DFT results

Compound & Space group & Theory & Result \\
\hline
CaAlNbO$_{5}$ (calcium aluminum niobium oxide) & C2/c, No. 15 & r²SCAN & magnitude of the Al quadrupole coupling constant 3.30 MHz; highest Al NQR frequency 0.928 MHz; EFG V$_{zz}$ (Nb) 5.21 ×10²¹ V/m²; (V$_{xx}$ − V$_{yy}$)/V$_{zz}$ at the Nb site 0.24; magnitude of the Nb quadrupole coupling constant 40.3 MHz; highest Nb NQR frequency 6.69 MHz \\
LuBiCd$_{2}$O$_{6}$ (lutetium bismuth cadmium oxide) & R$\bar{3}$, No. 148 & r²SCAN & magnitude of the Bi quadrupole coupling constant 46.7 MHz; highest Bi NQR frequency 7.78 MHz; EFG V$_{zz}$ (Cd) 17.3 ×10²¹ V/m²; (V$_{xx}$ − V$_{yy}$)/V$_{zz}$ at the Cd site 0.00; EFG V$_{zz}$ (O) 8.08 ×10²¹ V/m²; (V$_{xx}$ − V$_{yy}$)/V$_{zz}$ at the O site 0.49 \\
calcium manganese pyrophosphate & P$\bar{1}$, No. 2 & r2SCAN+U & magnitude of the Mn quadrupole coupling constant 14.4 MHz; highest Mn NQR frequency 4.25 MHz \\
Ca$_{3}$Ni$_{2}$Cu$_{2}$Sb$_{4}$ (calcium nickel copper antimonide) & P$\bar{3}$m1, No. 164 & r²SCAN & magnitude of the Cu quadrupole coupling constant 36.3 MHz; highest Cu NQR frequency 18.1 MHz \\
NdBi$_{2}$O$_{4}$Cl & P4/mmm, No. 123 & r²SCAN & magnitude of the O quadrupole coupling constant 4.62 MHz; highest O NQR frequency 1.24 MHz; EFG V$_{zz}$ (Cl) -0.37 ×10²¹ V/m²; (V$_{xx}$ − V$_{yy}$)/V$_{zz}$ at the Cl site 0.00; magnitude of the Cl quadrupole coupling constant 0.735 MHz; highest Cl NQR frequency 0.368 MHz \\
Cs$_{2}$NbBr$_{6}$ (cesium niobium bromide) & Fm$\bar{3}$m, No. 225 & r2SCAN+rVV10 & magnitude of the Nb quadrupole coupling constant 107 MHz; highest Nb NQR frequency 17.9 MHz; EFG V$_{zz}$ (Br) 16.5 ×10²¹ V/m²; (V$_{xx}$ − V$_{yy}$)/V$_{zz}$ at the Br site 0.36; magnitude of the Br quadrupole coupling constant 123 MHz; highest Br NQR frequency 62.8 MHz \\
Cs$_{2}$MnSe$_{3}$ (cesium manganese selenide) & Cmcm, No. 63 & r2SCAN+rVV10 & magnitude of the Mn quadrupole coupling constant 13.1 MHz; highest Mn NQR frequency 3.80 MHz \\
intermetallic CrRuRh$_{6}$ & P4/mmm, No. 123 & r²SCAN & magnitude of the Ru quadrupole coupling constant 23.5 MHz; highest Ru NQR frequency 7.04 MHz \\
rubidium germanium chloride & P2$_{1}$/m, No. 11 & r2SCAN+rVV10 & magnitude of the Ge quadrupole coupling constant 54.3 MHz; highest Ge NQR frequency 9.04 MHz \\
C$_{12}$H$_{11}$CuIN$_{3}$S$_{2}$ & P$\bar{1}$, No. 2 & r2SCAN+rVV10 & magnitude of the I quadrupole coupling constant 505 MHz; highest I NQR frequency 148 MHz \\
Cu$_{2}$C$_{3}$N$_{3}$H$_{3}$I$_{2}$ & Cmc2$_{1}$, No. 36 & r²SCAN & magnitude of the I quadrupole coupling constant 298 MHz; highest I NQR frequency 89.5 MHz \\
ordered SrMg$_{0.5}$Zn$_{0.5}$Ag & Ibam, No. 72 & r²SCAN & magnitude of the Mg quadrupole coupling constant 1.74 MHz; highest Mg NQR frequency 0.481 MHz; EFG V$_{zz}$ (Ag) 2.52 ×10²¹ V/m²; (V$_{xx}$ − V$_{yy}$)/V$_{zz}$ at the Ag site 0.11; EFG V$_{zz}$ (Zn) 0.68 ×10²¹ V/m²; (V$_{xx}$ − V$_{yy}$)/V$_{zz}$ at the Zn site 0.04 \\
C$_{24}$H$_{42}$As$_{2}$Br$_{2}$Pd & P$\bar{1}$, No. 2 & r2SCAN+rVV10 & magnitude of the Br quadrupole coupling constant 299 MHz; highest Br NQR frequency 150 MHz \\
Cu2MnGeTe2S2 & Fmm2 & r²SCAN & magnitude of the Mn quadrupole coupling constant 32.1 MHz; highest Mn NQR frequency 9.58 MHz; EFG V$_{zz}$ (Ge) -3.64 ×10²¹ V/m²; (V$_{xx}$ − V$_{yy}$)/V$_{zz}$ at the Ge site 0.58; magnitude of the Ge quadrupole coupling constant 17.2 MHz; highest Ge NQR frequency 2.79 MHz \\
HfI$_{2}$Br$_{2}$ & P2/c, No. 13 & r2SCAN+rVV10 & magnitude of the I quadrupole coupling constant 459 MHz; highest I NQR frequency 134 MHz; EFG V$_{zz}$ (Br) 11.4 ×10²¹ V/m²; (V$_{xx}$ − V$_{yy}$)/V$_{zz}$ at the Br site 0.43; magnitude of the Br quadrupole coupling constant 84.8 MHz; highest Br NQR frequency 43.7 MHz \\
Ba$_{2}$SrIn$_{2}$O$_{6}$ (barium strontium indium oxide) & I4/mmm, No. 139 & r²SCAN & magnitude of the Sr quadrupole coupling constant 24.2 MHz; highest Sr NQR frequency 4.03 MHz; EFG V$_{zz}$ (In) 6.50 ×10²¹ V/m²; (V$_{xx}$ − V$_{yy}$)/V$_{zz}$ at the In site 0.00; magnitude of the In quadrupole coupling constant 121 MHz; highest In NQR frequency 20.2 MHz \\
intermetallic LaPd$_{3}$Ga$_{2}$ & P6/mmm, No. 191 & r²SCAN & magnitude of the Pd quadrupole coupling constant 62.0 MHz; highest Pd NQR frequency 17.3 MHz; EFG V$_{zz}$ (Ga) -8.00 ×10²¹ V/m²; (V$_{xx}$ − V$_{yy}$)/V$_{zz}$ at the Ga site 0.00; magnitude of the Ga quadrupole coupling constant 33.1 MHz; highest Ga NQR frequency 16.5 MHz \\
FeCl2·2H2O & C2/m & r2SCAN+U+rVV10 & magnitude of the Cl quadrupole coupling constant 7.17 MHz; highest Cl NQR frequency 3.99 MHz \\
mercury(II) iodide nitrate & Pnma, No. 62 & r2SCAN+rVV10 & magnitude of the I quadrupole coupling constant 1133 MHz; highest I NQR frequency 340 MHz \\
HfS$_{2}$I$_{2}$ & C2/m, No. 12 & r2SCAN+rVV10 & magnitude of the I quadrupole coupling constant 449 MHz; highest I NQR frequency 123 MHz \\
intermetallic MgRuZn & Imma, No. 74 & r²SCAN & magnitude of the Ru quadrupole coupling constant 78.6 MHz; highest Ru NQR frequency 21.4 MHz; EFG V$_{zz}$ (Zn) -10.7 ×10²¹ V/m²; (V$_{xx}$ − V$_{yy}$)/V$_{zz}$ at the Zn site 0.69; magnitude of the Zn quadrupole coupling constant 31.4 MHz; highest Zn NQR frequency 8.75 MHz \\
ZnMnCl4 & P2/m & r2SCAN+U+rVV10 & magnitude of the Mn quadrupole coupling constant 7.44 MHz; highest Mn NQR frequency 2.15 MHz \\
BaSrMnSe$_{3}$ (barium strontium manganese selenide) & Pnma, No. 62 & r2SCAN+rVV10 & magnitude of the Sr quadrupole coupling constant 18.6 MHz; highest Sr NQR frequency 2.84 MHz; EFG V$_{zz}$ (Mn) -1.28 ×10²¹ V/m²; (V$_{xx}$ − V$_{yy}$)/V$_{zz}$ at the Mn site 0.90; magnitude of the Mn quadrupole coupling constant 10.2 MHz; highest Mn NQR frequency 2.74 MHz \\
intermetallic CaLa$_{2}$Ga$_{6}$ & P6/mmm, No. 191 & r²SCAN & magnitude of the La quadrupole coupling constant 13.2 MHz; highest La NQR frequency 2.83 MHz; EFG V$_{zz}$ (Ga) -1.77 ×10²¹ V/m²; (V$_{xx}$ − V$_{yy}$)/V$_{zz}$ at the Ga site 0.35; magnitude of the Ga quadrupole coupling constant 7.31 MHz; highest Ga NQR frequency 3.73 MHz \\